- V4CAs3(20-27) surface (space group #194): r2SCAN surface energy σ 1.74 J m⁻²
- SrCaTa4Si8O28 (space group #1): r2SCAN theoretical density 4.26 g/cm3, formation energy with respect to competing phases 36 meV per atom, energy of cohesion 6.74 eV atom⁻¹